DFT results

TiSn4S5Se5 in Cm, no. 8 by r2SCAN+D3(BJ) → volume 24 Å³/atom
HfTi4NbN6 (hafnium titanium niobium nitride) in P3m1, no. 156, bismuth substitutional on titanium (site 1 of 4), 1 in 16 by DFT (PBEsol) → substitution energy 9.0 eV
HfZr2TiN2 (hafnium zirconium titanium nitride) in Amm2, no. 38, oxygen substitutional on nitrogen (next to 2 Hf, 2 Ti and 2 Zr), 1 in 8 by MS1 (remark: doubtful: it includes the strain energy of another functional's geometry) → substitution energy -1.6 eV
Sr2SeBr2 in R-3m, no. 166, two-dimensional (2D) nanosheet, 2 layers by vdW-DF-C09 → electron affinity 3.2 eV
Ti3Pt in Pm-3n by DFT (PBEsol) → bulk modulus 172 GPa
anticotunnite Mg2Si by HISS → density of states within about 0.4 eV of the Fermi level 0.110 states/eV per atom
Ta-W-Mo compound Ta6WMo in I4/mmm, no. 139, (100) surface, 11.4 Å film by r2SCAN+SOC (remark: doubtful: it includes the strain energy of another functional's geometry) → surface energy 2.7 J/m2
Ag-Sn compound Ag4Sn in I4/m, no. 87, (101) surface, 3.5 Å film by r2SCAN meta-GGA → mean distance to the nearest neighbour 2.766 Å, distance between the film's outermost nuclei 2.623 Å, shortest distance between two atoms 2.737 Å
Cd2Zn2S3Se in R3m, no. 160, (11-20) surface, 10.0 Å film by HISS → calculated smallest direct gap 3.103 eV
ScAgCr2O8 (scandium silver chromium oxide) in I-4m2, no. 119, neutral chromium monovacancy (site 1 of 2), 36-atom cell by TASK → net spin moment of the cell 4 μB, largest spin moment on one atom 0.821 μB
Zr2TiNbN4 in P4mm, (110) surface, 8.9 Å film by DFT (PBEsol) → surface energy 1.4 J/m2
CrRh2Te4 (chromium rhodium telluride) in C2/m, no. 12, (110) surface, 7.5 Å film by HISS → magnetic moment 0.6 μB/atom
NbNi2Al in P63/mmc, Cd substituting for Al, 1 in 8 by DFT (PBEsol) → substitution energy 1.9 eV
LiH3O2 in C2/m, no. 12, neutral hydrogen monovacancy (site 1 of 2), 48-atom cell, from the pure elements by rVV10 → formation energy 2.9 eV
K2Ca2PAs in P4mm, no. 99, germanium substitutional on arsenic, 1 in 4 by PET-OMat-S+D3(BJ) (machine-learned potential) → substitution energy 2.2 eV
CdHg3S2Te2 in Amm2, neutral Hg-on-Cd antisite, 32-atom cell by HSE06 hybrid DFT → calculated gap between filled and empty levels 0.135 eV
LaMn6Sn4Ge2 (lanthanum manganese tin germanide) in P6/mmm, no. 191, (10-11) surface, 8.1 Å film by MACE-MPA-0 (machine-learned potential) → surface energy 1.1 J/m2
Pt9NiSi5 (platinum nickel silicide) in I-4m2, no. 119, neutral silicon monovacancy (site 1 of 3), 30-atom cell, from the pure elements by PET-OMat-S (machine-learned potential) → formation energy 1.9 eV
Ca3Ag3PSb2 in P-62m, no. 189 by r2SCAN meta-GGA → lattice constant a 7.391 Å, lattice constant c 4.455 Å, density 5.660 g/cm³, mean distance to the nearest neighbour 2.865 Å, mean distance from Ag to its 12 nearest neighbours 3.169 Å
BaYCu2Ge2 in P-3m1 by SG4 → density of states within about 0.4 eV of the Fermi level 0.409 states/eV per atom
Be2Zn2Te3S in Cm by BEEF-vdW → electron effective mass 0.35 m_e
CoCr2Se4 in C2/m by SOGGA → magnetic moment 1.0 μB/atom
Nb3Si2 (niobium silicide) in P4/mbm, no. 127, cadmium substitutional on silicon, 1 in 12 by WC → density of states within about 0.4 eV of the Fermi level 0.558 states/eV per atom
K3ScTa2O9 (potassium scandium tantalum oxide) in P-3m1, no. 164 by HSE06 hybrid DFT → density of states within about 0.4 eV of the Fermi level 0.444 states/eV per atom